rev-vdW-DF2 gives Rh(CH2CHCH2)(CO)2* on Si-terminated RhSi(011) (MnP prototype, b < a < c) at a preadsorbed I coverage of 7.6 nm⁻² (simulation cell of 1.58 nm² in the surface plane) (remark: an adsorbed state may be short-lived) a maximum Rh–C bond distance in the adsorbate of 2.21 Å, a d_C–C of the adsorbed species of 1.41 Å and a C–O bond length in the adsorbate of 1.15 Å.